First-principles data

ScAl7N8 (Cm), Pb on Al's site, an ordered alloy, on the 2a site with 4 N neighbours at a mean 1.91 Å by DFT-r2SCAN => nearest-neighbour Pb–N distance, charge state +1 2.10 Å, off-center distance of the Pb dopant, charge state +1 0.03 Å, nearest-neighbour Pb–N distance, charge state -2 2.43 Å, off-center distance of the Pb dopant, charge state -2 0.27 Å